Simulation summary

| compound | space group | system | method | remark | result |
|---|---|---|---|---|---|
| free-standing ZrO2 slab (parent phase: tetragonal P42/nmc, orientation: (112), cation layers: 8) | - | indexed in a 3.6 × 3.6 × 5.2 Å basis, double-sided H2O adsorption, 2 per side per 37 Å² cell | r2SCAN+rVV10 | the same calculation in HSE06 missed its lab check; it may have no barrier to the lower form; sensitive to the arrangement of H; only metastable; the k-mesh can miss a band edge | mean bulk-based ionization potential (IP) of the top and bottom surfaces 6.98 eV |
| decomposition of adsorbed MoOI2 to adsorbed MoI2 and adsorbed O on the silicon-terminated (10-11) face of hexagonal MoSi2 | - | - | rev-vdW-DF2 | - | TS Mo···O distance (bond cleavage) 2.21 Å; magnitude of the TS imaginary frequency with the slab atoms held fixed 62 cm-1; net Bader charge of the adsorbate at the transition state -1.41 e; zero-point vibrational energy correction to the forward reaction barrier -0.02 eV |
| vapor-phase SiH2 insertion into a bond of AlF3 producing Al(SiH2F)F2 | - | - | ωB97X-D3(BJ) | - | S(TS) − ΣS(isolated starting reactants) at 298 K and 1 bar for step 2 of 2 on the singlet path -149.8 J/(mol K); zero-point energy contribution to the transition-state enthalpy relative to the separated reactants (singlet pathway, step 2 of 2) 13.8 kJ mol⁻¹ |
| zinc-blende GaAs | F-43m | N on As's site next to a vacancy of Ga, charge -1, spin 1, about Cs symmetry, nucleus: Ga with 4 As at 2.46 to 2.49 Å, 4.5 Å from the atom with the most spin, mean of 2 alike | r2SCAN on HSE06 geometries | - | Voronoi spin population of the atom 0.033 electrons |
| dissociation of adsorbed Ru(cyclo[C(CHCH3)CHCHCHCHCH])(CH2CHCHCH2) into Ru(CH2CHCHCH2)* and cyclo[C(CHCH3)CHCHCHCHCH]* on Ru(0001) | - | - | harmonic transition-state theory on optB88-vdW//rev-vdW-DF2 | the same calculation in rev-vdW-DF2 missed its lab check on barriers; the saddle has no imaginary mode on a rigid slab; the barrier may be too low, as DFT didn't follow the whole path | 200 °C forward rate constant, log10(k/s⁻¹) 8.5; 300 °C forward rate constant, log10(k/s⁻¹) 9.3; 400 °C forward rate constant, log10(k/s⁻¹) 9.9; log₁₀(k_−1/s⁻¹), reverse step, per site with θ = 1 for each reacting adsorbate, T = 300 °C 6.2 |
| an adlayer of N(CH3)3 on Cu(111) | - | 0.9 nm² cell | rev-vdW-DF2 | - | adsorption energy per adsorbate averaged over the adlayer, 1.1 per square nanometre, negative if bound -0.82 eV; adsorption energy per adsorbate averaged over the adlayer, 2.2 per square nanometre, negative if bound -0.68 eV |
| HfO2:(Al,Ta) in the polar Pca2₁ phase, on 6.25% and 6.25% of cation sites respectively | - | coherently strained (001) film, 0% biaxial, disorder represented by one Hf28Al2Ta2O64 quasirandom cell, single ferroelectric domain, 1-axis long, 3-axis parallel to the fluorite-referenced polarization | r2SCAN+rVV10 | not checked against measurements | clamped-film piezoelectric coefficient d33,f along the film normal -3.77 pm/V |
| elementary step CH3OH* + * → CH2OH* + H* on Ir(111) | - | - | RPBE//rev-vdW-DF2 | - | transition-state energy relative to the adsorbed reactant 0.75 eV; TS energy vs. gas-phase reactant 0.71 eV |
| a-HfO2 (6.7 OH/nm²) | - | reaction imidazole → N2C3H3* + H* (by N-H scission), surface cell area 1.19 nm², p = 10 Pa | transition-state theory on rev-vdW-DF2//r2SCAN+rVV10 | this method missed its lab check on sticking probabilities; one patch of a glass that a learned potential made; the product can fall back, so it assumes a further step that takes 1 s; with estimated vibrations | common logarithm of the net per-site reaction rate in s⁻¹ at 150 °C, competition from other reactions ignored -7.1; common logarithm of the net per-site reaction rate in s⁻¹ at 250 °C, competition from other reactions ignored -7.3; common logarithm of the net per-site reaction rate in s⁻¹ at 350 °C, competition from other reactions ignored -8.3; common logarithm of the net per-site reaction rate in s⁻¹ at 450 °C, competition from other reactions ignored -9.1 |
| Heusler Cu2InSc | - | - | GGA-PBEsol | not checked against measurements | ballistic conductance per unit area across the (001) plane 0.546 ×10¹⁵ S/m²; ballistic conductance per unit area across the (110) plane 0.557 ×10¹⁵ S/m²; ballistic conductance per unit area across the (111) plane 0.594 ×10¹⁵ S/m²; mean ballistic G/A, averaged over all planes 0.568 ×10¹⁵ S/m² |
| Mg and Ti co-doped wurtzite AlN (16.7% and 16.7% of cation sites, respectively) | - | (0001) film, ε_xx = ε_yy = +3%, single SQS cell (Al32Mg8Ti8N48), single ferroelectric domain | r2SCAN+rVV10 | this method missed its lab check; functionals disagree widely | clamped-film piezoelectric coefficient d33,f along the film normal 20.37 pm/V |
| amorphous oxide of In and Zn in the atomic ratio 2:1 | - | In atom (bonded to 5 O at 2.06 to 2.23 Å), melt-quench model no. 2, without defects | HSE06 on r2SCAN geometries | such values missed their lab check, which had only other elements; a learned potential made the glass | ¹¹⁵In NMR quadrupolar coupling parameter C_Q 238 MHz |
| InGaZnO4 (amorphous, quench rate = 270 K/ps) | - | In atom (bonded to 5 O and 1 H; to 6 O without the defect; 2.04 Å from the defect) at an O vacancy holding one H (charge +1; as H on metal; the missing O was bonded to 2 In and 2 Zn; nearest metals Zn at 1.7 Å, Zn at 2.0 Å, In at 2.1 Å, In at 3.0 Å and In at 3.5 Å) | LAK on r2SCAN geometries | such values missed their lab check, which had only other elements; a learned potential made the glass | ¹¹⁵In NMR quadrupolar coupling parameter C_Q 262 MHz |
| the aqueous cleavage of the Si-O bond of Si(CH3)-O at a corner of the cage Si4O6, whose other corners bear H (a cluster model of a low-k organosilicate) by water | - | 3 further explicit waters, in pure water, direct path with no adduct | ωB97M-V/SMD//B3LYP-D4 | this method missed its lab check | gas-phase ΔE_el part of the activation Gibbs energy at 25 °C 73.9 kJ mol⁻¹; implicit solvation term in ΔG‡ (25 °C) -37.3 kJ mol⁻¹; ΔZPVE term in ΔG‡ (25 °C) -0.7 kJ mol⁻¹; ΔH_therm contribution to ΔG‡(25 °C) -2.9 kJ mol⁻¹; −TΔS‡ at 25 °C 51.6 kJ mol⁻¹ |
| aqueous cleavage of the Si-F bond of Si(OSiH3)(OH)2-F (a cluster model of fluorinated SiO2) by OH⁻ | - | plus 3 explicit H2O, etchant conc. 1 M, proceeding associatively on a path other than the lowest found | ωB97M-V/C-PCM//B3LYP-D4 | this method missed its lab check | Gibbs free energy of activation ΔG‡ at 25 °C for the greatest climb from the reactants or any previously reached minimum 56.1 kJ mol⁻¹ |
| pristine RuAl(110) | - | C atom (in CO; bonded to O, and to Ru of the surface) of reacted W(CO)6 (split into C4O4W (on Al and Ru) and 2 × CO (on Ru)), adsorbed at a surface density of 1.00 × 10¹⁴ per cm² | r2SCAN ΔSCF on r2SCAN+rVV10 geometries | its lab check passed, but had no case like this; other products may be lower | C 1s core-electron binding energy (CEBE) from E_F on a scale anchored to one measured line 285.60 eV |
| non-crystalline In–Ga–Zn oxide with [In]:[Ga]:[Zn] = 4:2:3 | - | O atom (bonded to 2 In and 1 Zn; to 3 In and 1 Zn without the defect; 2.43 Å from the defect) at an O vacancy (charge +2; the missing O was bonded to 1 In, 1 Ga and 2 Zn; nearest metals Zn at 2.1 Å, In at 2.5 Å, Ga at 2.6 Å, Zn at 2.7 Å and Zn at 3.5 Å) | LAK on r2SCAN geometries | such values missed their lab check; a learned potential made the glass; includes a lasting rearrangement of the glass | electric quadrupole coupling constant C_Q of the O-17 nucleus 5.66 MHz |
| a-SiO2 (4.1 OH/nm²) | - | reaction O-[C3H9Si]* + Hf(OiPr)4 → O-Hf(OiPr)3* + [C3H9Si]OiPr (Hf(OiPr)4 = tetraisopropoxohafnium) at a full inhibitor layer of (dimethylamino)trimethylsilane (bound by SiMe3(NMe2) + H* → SiC3H9* + C2H7N; 2.8 per nm²), surface cell area 1.45 nm² | HSE06-D3(BJ)//r2SCAN+rVV10 | not checked against measurements; one patch of a glass that a learned potential made; the separated products may be too high; the slab has a lower form | reaction energy to the fully separated products, referenced to the separated reactants -0.21 eV |
| bare Si(100), with buckled dimers (p(2×2)) | - | etch step (*Si)2(*SiI)SiI → (*Si)2SiI2 + *Si (I moving from its neighbour; once the site has reacted with 1 I2), 1.18 nm² cell | RPBE//r2SCAN+rVV10 | not checked against measurements; other bonds change too | reaction energy (to the product, at the best site found) 2.52 eV |
| wurtzite GaN | P63mc | B on Ga's site next to a vacancy of Ga, charge -3, atom: N with 3 Ga at 1.84 to 1.85 Å, 2.1 Å from the defect | r2SCAN ΔSCF | such values missed their lab check | N 1s binding energy shift with respect to the pristine bulk -2.54 eV; initial-state N 1s binding-energy shift with respect to the pristine crystal -2.60 eV; ΔE_B(N 1s) due to final-state effects (vs. the pristine host) 0.06 eV |
| gas-phase DEA reaction CH3CHF2 + e⁻ → CH3CF2 + H⁻ | - | parent molecule: 1,1-difluoroethane | CCSD(T)//ωB97X-D3(BJ) | not checked against measurements | E_th (thermochemical, 0 K) 3.57 eV |
| amorphous In-Ga-Zn oxide (In:Ga:Zn = 1:1:4) | - | Zn atom (bonded to 4 O; 3.98 Å from the defect) at interstitial H (charge -1; as H on metal; nearest metals Zn at 1.7 Å, Zn at 1.8 Å, Zn at 2.4 Å, Zn at 2.6 Å and Zn at 2.6 Å) | LAK on r2SCAN geometries | such values missed their lab check; a learned potential made the glass; usually not the lowest form at this charge | zinc-67 quadrupolar coupling C_Q -19.6 MHz |
| SiN(C(CH3)(NCH3))(CH3) adsorbed on Ru/Si-terminated CsCl-type RuSi(110) | - | - | r2SCAN+rVV10//rev-vdW-DF2 | the same calculation in rev-vdW-DF2 missed its lab check | formation energy (gas-phase reference states: CH4, NH3, SiH4, H2) 3.58 eV |
| amorphous oxide of In and Ga in the atomic ratio 3:1 | - | In atom (bonded to 5 O; to 6 O without the defect; 3.42 Å from the defect) at an O vacancy (charge +2; the missing O was bonded to 4 In; nearest metals In at 2.0 Å, In at 2.2 Å, In at 2.3 Å, In at 3.0 Å and Ga at 3.2 Å) | r²SCAN | not checked against measurements; a learned potential made the glass; without the cell's charged background, about 0.2 eV higher per unit of positive charge; with the core hole its sign may differ | In 1s binding energy shift in the initial-state approximation, relative to the In mean in the pristine film 0.49 eV; In 1s binding energy shift in the initial-state approximation, relative to the same atom without the defect 0.37 eV |
| 3C-silicon carbide | F-43m | Si on the C site, global-minimum configuration found for each charge state | HSE | not checked against measurements | relaxation volume of the defect with charge +1, electron chemical potential at the VBM 14.5 Å³; relaxation volume ΔV_rel of the +1 charge state, Fermi energy at the conduction band edge 14.1 Å³; change in formation energy per unit tensile biaxial strain in the (001) plane for charge state +1 with the Fermi level at the valence band maximum -279 meV/%; strain derivative of the defect formation energy for uniaxial stress along [110] (tensile strain positive), charge state +1, E_F at the VBM, minimum over defect orientations -175 meV/%; formation energy change per unit tensile strain under [110] uniaxial stress, highest value over orientations, q = +1, E_F at the valence band maximum -120 meV/% |
| hydrolytic Si–N scission by the acid H3O⁺(aq) in a Si(NH2)(OH)2-NHSiH3 cluster representing silicon nitride | - | associative pathway, 3 additional explicit waters, etchant concentration 1 mol/L | DLPNO-CCSD(T)/CBS//B3LYP-D4 plus ωB97M-V/SMD solvation | this method missed its lab check; ωB97M-V's Si-N barriers are far below those from measured etch rates | Gibbs free energy of activation ΔG‡ at 25 °C for the greatest climb from the reactants or any previously reached minimum 24.3 kJ mol⁻¹; lg(k/s⁻¹) per bond from Eyring theory at 25 °C and c(etchant) = 1 mol/L 8.5 |
| the aqueous cleavage of the Si-Ge bond of SiH2(OH)-GeH3 (a cluster model of SiGe) by water | - | 3 further explicit waters, in pure water, associative path | DLPNO-CCSD(T)/CBS//B3LYP-D4 plus ωB97M-V/SMD solvation | this method missed its lab check | Gibbs energy change ΔG for forming the prereaction complex from the separated reactants at 25 °C 18.2 kJ mol⁻¹; free energy of intermediate 1 (adduct) at 25 °C with respect to the separated reactants 100.9 kJ mol⁻¹; ΔG of the second intermediate vs. separated reactants (bond broken, new group bound to the center, 25 °C) 63.9 kJ mol⁻¹; relative free energy of TS3 (2 H transfers, 25 °C, isolated reactants = 0) 73.6 kJ mol⁻¹; relative Gibbs energy of the post-reaction complex (25 °C, separated reactants as zero) -72.3 kJ mol⁻¹ |
| abstraction reaction SiH2I2 + H → SiHI2 + H2 in the gas phase | - | - | CCSD(T)//ωB97X-D3(BJ) | the same calculation in ωB97M-V missed its lab check on activation energies; its basis overbinds saddles with such heavy atoms, so the barrier is probably too low | enthalpy of the doublet transition state relative to the separated reactants at 298 K 9.7 kJ mol⁻¹ |
| c-indium oxide | - | oxygen–indium divacancy, charge 0, spin 1/2, on the In site with 6 O at a mean 2.19 Å, about C1 symmetry, nucleus: O with 3 In at 2.11 to 2.13 Å, 2.99 Å from the atom with the most spin | r2SCAN on HSE06 geometries | this charge is never the stable one | oxygen-17 quadrupole coupling constant (QCC) 3.12 MHz; Voronoi spin population of the atom 0.050 electrons |
| gaseous Zn(NMe2) | - | name: (dimethylamido)zinc | ωB97M-V//ωB97X-D3(BJ) | - | Zn 4s character of the excess-electron orbital in the relaxed anion 66 %; N 2p character of the excess-electron orbital in the relaxed anion 12 %; N 2s character of the excess-electron orbital in the relaxed anion 6 %; fraction of the relaxed anion's excess-electron orbital outside the occupied free-atom shells 11 %; r.m.s. radius of the attached electron's orbital in the geometry-optimised anion 2.1 Å |
| β-Si3N4(0001) with 6.0 NH2 and 6.0 NH per nm² | - | surface N atom (bonded to 2 H and 2 Si; donating 2 H bonds to N; 1.4 Å below the adsorbate-free surface's top heavy atom) beside the adsorbed product of the step N-TaCl4* + NH3 → N-TaCl3(NH2)* + HCl (earlier: TaCl5 binds at N-H and loses Cl as HCl), coverage 0.67 per nm² | HSE06 ΔSCF on r2SCAN+rVV10 geometries | its lab check passed, but had no case like this; the product may have lower forms | N 1s binding energy (referenced to the vacuum level of the adsorbate-free surface, calibrated to one measured line) 402.86 eV; E_B(N 1s) − E_B(substrate N 1s) 2.42 eV |
| the third transition state in the aqueous cleavage of the Si-O bond of Si(OH)3-OZr(OH)3 (a cluster model of a silicate of Zr) by HF2⁻ | - | 3 further explicit waters, etchant at 1 mol/L, associative path; at this point: Si-O breaks | B3LYP-D4/C-PCM | - | Si–O_LG distance (LG: leaving group) 2.273 Å; imaginary frequency (absolute value) 158 cm-1 |